Simulation summary

[MACE-MPA-0 (machine-learned potential)] NbRuIr2 [P4/mmm, tetragonal]: polycrystalline shear modulus in the Voigt-Reuss-Hill approximation = 183.4 GPa, E_Hill = 466.2 GPa, second-order elastic constant C11 = 544.5 GPa, second-order elastic constant C12 = 255.1 GPa, second-order elastic constant C13 = 234.5 GPa, second-order elastic constant C33 = 518.1 GPa
[DFT-r2SCAN] Li4WO5 [I4, tetragonal]: polycrystalline shear modulus in the Voigt-Reuss-Hill approximation = 62.64 GPa, E_Hill = 147.7 GPa, second-order elastic constant C11 = 126.5 GPa, second-order elastic constant C12 = 33.61 GPa, second-order elastic constant C13 = 60.84 GPa, second-order elastic constant C33 = 133.5 GPa
[SevenNet-0 (machine-learned potential)] KZnInCl6 [P312]: polycrystalline shear modulus in the Voigt-Reuss-Hill approximation = 6.20 GPa, E_Hill = 16.43 GPa, second-order elastic constant C11 = 34.63 GPa, second-order elastic constant C12 = 17.01 GPa, second-order elastic constant C13 = 8.97 GPa, second-order elastic constant C33 = 16.18 GPa
[MACE-MPA-0 (machine-learned potential)] Ca3Fe2O6 [R-3c, rhombohedral]: polycrystalline shear modulus in the Voigt-Reuss-Hill approximation = 62.03 GPa, E_Hill = 158.2 GPa, second-order elastic constant C11 = 207.3 GPa, second-order elastic constant C12 = 85.37 GPa, second-order elastic constant C13 = 45.72 GPa, second-order elastic constant C33 = 288.5 GPa
[PET-OMat-S (machine-learned potential)] TlGeP [P3m1, trigonal]: polycrystalline shear modulus in the Voigt-Reuss-Hill approximation = 27.04 GPa, E_Hill = 67.94 GPa, second-order elastic constant C11 = 84.87 GPa, second-order elastic constant C12 = 27.57 GPa, second-order elastic constant C13 = 22.37 GPa, second-order elastic constant C33 = 104.8 GPa
[DFT-PBEsol] MgZrHg [P4/nmm, tetragonal] (remark: doubtful): polycrystalline shear modulus in the Voigt-Reuss-Hill approximation = 39.45 GPa, polycrystalline shear wave velocity = 2.156 km/s, ΘD (elastic) = 261.4 K
[SevenNet-l3i5 (machine-learned potential)] Mg2Ir3Ga [R-3m, rhombohedral]: polycrystalline shear modulus in the Voigt-Reuss-Hill approximation = 47.69 GPa, E_Hill = 131.3 GPa, second-order elastic constant C11 = 277.8 GPa, second-order elastic constant C12 = 171.4 GPa, second-order elastic constant C13 = 115.1 GPa, second-order elastic constant C33 = 255.6 GPa
[MACE-MPA-0 (machine-learned potential)] TiBi2FeO6 [R3, rhombohedral]: polycrystalline shear modulus in the Voigt-Reuss-Hill approximation = 24.70 GPa, E_Hill = 68.10 GPa, second-order elastic constant C11 = 183.2 GPa, second-order elastic constant C12 = 125.0 GPa, second-order elastic constant C13 = 50.33 GPa, second-order elastic constant C33 = 101.5 GPa